Simulation summary

## O vacancy in a stack of orthorhombic Hf0.5Zr0.5O2 between W(001) electrodes with 6.0 more O per nm², 8.9 Å from the electrode's outer plane at interface 2, in the orthorhombic Hf0.5Zr0.5O2, at a site bonded to 2 Hf + 1 Zr, 7.5×10¹³ per cm²
HSE06 results
remark: one site in one model; includes a wider rearrangement of the stack; not checked against measurements
E^f at E_F of the metal electrode, vs. O2 molecules: 5.47 eV
O scavenging energy with the electrode interior taking up this site's O interstitially (negative = energy gain): 5.76 eV
ΔE for O transfer from this site to the nearest interface (negative = exothermic): 2.42 eV

## amorphous In-Ga-Zn oxide (In:Ga:Zn = 2:1:3), In atom (neighbours O at 2.05, 2.10, 2.17, 2.18 and 2.20 Å; nearest metal Zn at 3.00 Å; 3.73 Å from the defect) at interstitial H (charge +1; as a hydroxyl; nearest metals Zn at 2.3 Å, Zn at 2.3 Å, Zn at 2.7 Å, Zn at 2.7 Å and Ga at 2.8 Å)
LAK ΔSCF on r2SCAN geometries results
remark: not checked against measurements; a learned potential made the glass; without the cell's charged background, about 0.2 eV higher per unit of positive charge
In 3d BE shift vs. mean In BE of the defect-free film: -0.05 eV

## Si–N bond-breaking reaction between HF2⁻ and a cluster mimicking silicon nitride (Si(NHSiH3)2(OH)-NHSiH3) under aqueous conditions, 3 further explicit waters, etchant at 1 mol/L, an alternative to the lowest path found, associative path
LC-ωPBE-D3(BJ)/SMD//B3LYP-D4 results
remark: this method missed its lab check; ωB97M-V's Si-N barriers are far below those from measured etch rates
Gibbs free energy barrier at 25 °C (largest rise from the reactants or any preceding minimum): 68.6 kJ mol⁻¹

## a 6-atom Ir cluster on bare β-Mo2N(001), lowest form found, unreacted with the surface
r2SCAN+rVV10 results
remark: this method missed its lab check; rests on an intact structure that is metastable against reacting with the surface; the slab's magnetism may be an artefact; the flat form isn't level
binding energy per atom relative to isolated adatoms (positive = bound): 0.30 eV
E_(N−1) + E_1 − E_N (adsorbed clusters and isolated adatom): 0.71 eV
excess energy per atom relative to the bulk metal: 0.87 eV
E_bind per atom, free-atom reference (positive = stable): 6.71 eV
energy to split into supported clusters of 4 and 2 atoms: 1.96 eV
energy to split into supported clusters of 3 and 3 atoms: 1.68 eV

## CaAu5 in F-43m, r2SCAN structure
r2SCAN+SOC + Boltzmann transport with a constant mean free path results
remark: not checked against measurements
transverse ordinary magnetoresistance Δρ/ρ_0 (three-axis mean, B × mean free path = 100 T·nm): 1.8 %
transverse ordinary magnetoresistance Δρ/ρ_0 (three-axis mean, B × mean free path = 1000 T·nm): 41 %
longitudinal orbital MR ratio [ρ(B) − ρ(0)]/ρ(0) at Bℓ = 100 T nm, three-axis mean: 1.2 %
longitudinal orbital MR ratio [ρ(B) − ρ(0)]/ρ(0) at Bℓ = 1000 T nm, three-axis mean: 28 %

## monoclinic hafnium dioxide, Ca interstitial migration, path: the lowest for long-range travel within one plane, charge +2
r²SCAN results
remark: a rival form or path lies close; not checked against measurements
pressure derivative of the migration barrier, dE_m/dP: 8.8 Å3
slope of migration energy vs. tensile biaxial strain in the (001) plane: -75 meV/%
dE_m/dε (uniaxial stress ∥ [100], tensile ε > 0): -71 meV/%

## Si(100)-(2×1), with one Cl on each dimer atom, O atom (in O2S; bonded to S, and to Si of the surface) of reacted SO2 (inserted into a surface Si-Si bond), coverage 0.85 per nm²
r2SCAN ΔSCF on r2SCAN+rVV10 geometries results
remark: its lab check passed, but had no case like this; other products may be lower
O 1s core-electron binding energy (CEBE) from the adsorbate-free substrate's vacuum level on a scale anchored to one measured line: 537.47 eV

## amorphous SiO2 surface model (OH coverage = 4.1 nm⁻²), band of the bend of OH bonded to Si (mixed with the Si-O stretch of OH bonded to Si; motion of the slab's own bonds; the lower in wavenumber of 2 such; one mode per cell) at the reacting site before the step O-SiHCl2* + H2O → O-SiHCl(OH)* + HCl (earlier: SiHCl3 binds at O-H and loses Cl as HCl), 1.5 nm² cell
rev-vdW-DF2 results
remark: such values missed their lab check in r2SCAN+rVV10; one small patch, and a learned potential made the glass
harmonic vibrational frequency: 1042 cm^-1

## TaF5 adsorbed on bare W(110), coverage 0.88 per nm², intact
r2SCAN+rVV10 results
remark: at best metastable, as a reacted form is lower in r2SCAN+rVV10
surface deformation energy: 0.32 eV
molecular deformation energy on adsorption: 2.13 eV
interaction energy of the deformed adsorbate and surface: -4.68 eV
change in nonlocal dispersion energy on adsorption: -0.55 eV
change in zero-point vibrational energy on adsorption: 0.00 eV
top harmonic vibrational wavenumber of the adsorbate: 626 cm^-1

## amorphous InGaZnO4, nearest metal to an H on metal at an O vacancy holding two H (charge +2)
LAK on r2SCAN geometries results
remark: such values missed their lab check, which had only other elements; a learned potential made the glass; some sites aren't minima in HSE06
unsigned ¹¹⁵In QCC (C_Q), avg. of 4 In sites: 308 MHz
lowest absolute value of C_Q(¹¹⁵In) across 4 sites occupied by indium: 137 MHz
maximum magnitude of the ¹¹⁵In quadrupolar coupling constant C_Q over 4 In sites: 523 MHz
1σ variation over 4 In sites in the unsigned ¹¹⁵In NMR quadrupolar coupling C_Q: 189 MHz

## Ti3O5 in C2/m
optB88-vdW//rev-vdW-DF2 results
remark: not checked against measurements
harmonic formation enthalpy at 298 K relative to solid Ti and gaseous O2 at 1 bar: -3.218 eV atom⁻¹

## SiI3OH/Mo3Si(110) (Si-terminated)
optB88-vdW//rev-vdW-DF2 results
remark: the same calculation in rev-vdW-DF2 missed its lab check
E_ad (negative = bound): -2.34 eV
formation energy w.r.t. H2O(g) + SiH4(g) + HI(g) + H2(g): -5.25 eV

## gaseous In(SH)3, name: tris(sulfanyl)indium
binary-encounter-Bethe (BEB) theory on Hartree-Fock orbitals with an ωB97M-V threshold results
remark: not checked against measurements
k_iz (Maxwellian, T_e = 2 eV): 5.6e-16 m³/s
k_iz (Maxwellian, T_e = 3 eV): 4.4e-15 m³/s
k_iz (Maxwellian, T_e = 5 eV): 2.6e-14 m³/s
k_iz (Maxwellian, T_e = 10 eV): 1.2e-13 m³/s

## a-InGaZnO (In:Ga:Zn = 1:1:4), O atom (bonded to 1 Ga and 2 Zn; to 1 In, 1 Ga and 2 Zn without the defect; 2.83 Å from the defect) at an O vacancy holding one H (charge -1; as H on metal; the missing O was bonded to 1 In and 2 Zn; nearest metals Zn at 1.9 Å, Zn at 1.9 Å, In at 2.5 Å, Zn at 3.0 Å and Ga at 3.1 Å)
HSE06 on r2SCAN geometries results
remark: such values missed their lab check; a learned potential made the glass; metals trap two of the electrons, and in HSE06 such forms are almost never as stable as charge +1; includes a lasting rearrangement of the glass
¹⁷O quadrupolar coupling constant C_Q: 4.27 MHz

## Co in P63/mmc, free-standing 1.78 nm thick (0001) film, 9 atomic layers, 300 K, current along [1-100]
r2SCAN on rescaled PBEsol geometries results
remark: not checked against measurements
ballistic conductance per unit width for a Fermi level shift of -0.2 eV: 21.8 G₀/nm
ballistic conductance per unit width for a Fermi level shift of -0.1 eV: 23.0 G₀/nm
ballistic conductance per unit width for a Fermi level shift of +0.1 eV: 24.7 G₀/nm
ballistic conductance per unit width for a Fermi level shift of +0.2 eV: 24.6 G₀/nm

## silyl-transfer reaction RuOF4 + SiH4 → RuO(SiH3)F3 + HF in the gas phase
PW6B95-D3(BJ)//ωB97X-D3(BJ) results
remark: not checked against measurements; a species has a lower, rearranged form
H(products) − H(reactants) at 298 K: -108.8 kJ mol⁻¹

## Al3Ni in Pnma, interstitial Ni
RPBE results
remark: not checked against measurements
effective defect formation energy in the stoichiometric compound at 300 °C: 1.09 eV

## Ti-substituted Pca2₁ ZrO2, 6.25% of cation sites, (111) film at 0% biaxial strain, one quasi-random Zr30Ti2O64 cell, single domain, axis 1 the long one and 3 along the polarization as counted from fluorite
r2SCAN+rVV10 results
remark: not checked against measurements
piezoelectric coefficient e33: -2.17 C m⁻²
piezoelectric coefficient e31: -2.81 C m⁻²
piezoelectric coefficient e32: -2.55 C m⁻²
piezoelectric coefficient e15: -0.48 C m⁻²
piezoelectric coefficient e24: 0.66 C m⁻²

## (2×1)-reconstructed Si0.5Ge0.5(100) with each dimer atom capped by a single H, Mo atom (in Cl2HMoO; bonded to O, H and 2 Cl, and to Ge of the surface) of reacted MoO2Cl2 (split into Cl2HMoO (with H from the slab, on Ge) and O (on Si)), coverage 0.82 per nm²
r2SCAN on r2SCAN+rVV10 geometries results
remark: one random arrangement of the alloy; other products may be lower
Bader atomic charge q(Mo) in the electronic ground state: 1.83 e

## Mo(110) with its terrace covered by 0.9 F per nm², etch step *MoF4 + *F → MoF5(g) (the Mo is an adatom, and takes F from the terrace), 1.12 nm² cell
transition-state theory on rev-vdW-DF2//r2SCAN+rVV10 results
remark: not checked against measurements; the products lie above the transition state
lg(k/s⁻¹) for passage over the barrier at 25 °C: -4.2
lg(k/s⁻¹) for passage over the barrier at 250 °C: 2.9
lg(k/s⁻¹) for passage over the barrier at 600 °C: 6.6

## Al(C2H5)2I adsorbate on Al-terminated γ-TiAl (110)
rev-vdW-DF2 results
remark: some starts fell apart, so it may be short-lived
ΔZPE_ads: -0.01 eV
q_ads (Bader): -0.97 e
work function change upon adsorption at one adsorbate per 1.37 nm²: 0.07 eV
top harmonic vibrational frequency of the adsorbed species: 3016 cm^-1

## Sn(NMe2)4 adsorbed on bare RuAl(110), coverage 1.00 per nm², reacted: split into SnC6H18N3 (on Al and Ru) and C2H6N (on Al and Ru), 1 Sn-N bond opened
r2SCAN+rVV10 results
remark: this method missed its lab check; other products may be lower
adsorption energy with surface reaction, referenced to the gas-phase molecule (exothermic negative): -4.27 eV

## a-InGaZnO (In:Ga:Zn = 1:1:2), O atom (bonded to 2 In and 2 Zn at 1.99 to 2.12 Å), defect-free, quenched sample 6
r²SCAN results
remark: such values missed their lab check; a learned potential made the glass
¹⁷O quadrupolar coupling constant C_Q: -1.18 MHz
quadrupole asymmetry parameter η: 0.61

## Ru(0001)-(2×2) with 0.25 ML of O in hcp sites, Ti atom (in ITi; bonded to I, and to 2 O and 2 Ru of the surface) of reacted TiI4 (split into ITi (on O and Ru) and 3 × I (on Ru)), coverage 0.99 per nm²
r2SCAN on r2SCAN+rVV10 geometries results
remark: other products may be lower
Bader atomic charge q(Ti) in the electronic ground state: 1.83 e
final-state Bader charge of Ti, including the core-hole charge: 1.48 e
screening electrons gained by the adsorbate with the core hole (Bader count, which overstates charge transfer): 1.26

## conversion of H3PO4 and Si(OH)3(OHfF3) to P(O)(OH)2(OHfF3) and Si(OH)4 in an aqueous medium, undissociated molecules at 1 mol/L in pure water, no explicit solvent
DLPNO-CCSD(T)/CBS//B3LYP-D4 plus ωB97M-V/SMD solvation results
remark: checked against only a few measurements
free-energy change ΔG from reactants to products at 25 °C: -3.4 kJ mol⁻¹

## c-C(CHCH3)CHCHCHCH on NiSi(111) with mixed Ni/Si termination
RPBE//rev-vdW-DF2 results
remark: the same calculation in rev-vdW-DF2 missed its lab check on binding energies
Gibbs adsorption energy within the harmonic approximation at 200 °C and 10 Pa: 0.52 eV
Gibbs adsorption energy within the harmonic approximation at 300 °C and 10 Pa: 0.82 eV
Gibbs adsorption energy within the harmonic approximation at 400 °C and 10 Pa: 1.11 eV

## wurtzite aluminium nitride in P63mc, Ge substitutional on N, charge 0, spin 1/2, about C1 symmetry, nucleus: Al with 3 N at 1.85 to 1.89 Å and 1 Ge at 2.27 Å, 2.27 Å from the atom with the most spin
r2SCAN on HSE06 geometries results
²⁷Al quadrupolar coupling constant: 4.85 MHz
∫(ρ↑ − ρ↓) dV over the atom's Voronoi cell: 0.092 electrons

## the gas-phase dissociation RhMeF2 → RhMeF + F
B2GP-PLYP-D3(BJ)//ωB97X-D3(BJ) results
remark: not checked against measurements
BDE at 0 K: 3.97 eV

## vacuum-separated ZrO2 (001) slab containing 2 cation planes and constructed from the tetragonal structure (space group P42/nmc), indexed on a 3.6 × 3.6 × 5.2 Å cell, with 2 × (O replaced by 2 F) on each face per 26 Å² cell
one-shot HSE06 on r2SCAN+rVV10 orbitals and geometries results
remark: not checked against measurements; the film left that phase as it relaxed, and what it became depends on the search; the k-mesh can miss a band edge
ionization energy averaged over both surfaces: 8.90 eV
electron affinity referenced to the mean vacuum level of the two surfaces: 2.87 eV
theoretical bandgap (counting any surface states): 6.03 eV

## gaseous AuCl(CO)⁻, doublet, anion of: carbonylchlorogold
ωB97X-D3(BJ) results
Au–Cl distance: 2.351 Å
Au–C distance: 2.007 Å
C–Au–Cl angle: 175 deg

## the gas-phase ion-pair formation e⁻ + Ni(CO)3(NCMe) → Ni(CO)2(NCMe)⁻ + CO⁺ + e⁻, NCMe: acetonitrile
r2SCAN-D4//ωB97X-D3(BJ) results
remark: not checked against measurements
thermochemical reaction threshold ΔE(0 K): 14.51 eV

## cubic strontium titanium oxide in Pm-3m, Co substitutional on Ti
DD-RSH-CAM results
shortest Co–O separation, defect charge +3: 1.73 Å
displacement of Co from the lattice site in charge state +3: 0.30 Å
shortest Co–O separation, defect charge +2: 1.89 Å
displacement of Co from the lattice site in charge state +2: 0.08 Å
shortest Co–O separation, defect charge +1: 1.90 Å
displacement of Co from the lattice site in charge state +1: 0.11 Å